First-principles data

We ran CAM-B3LYP on orthorhombic Ba3GeS5 (Pnma) (geometry optimized at the r²SCAN+rVV10 level) and found that its calculated E_gap is 5.98 eV. Experimentally, it has a band gap of 3.0 eV (orthorhombic, single crystal).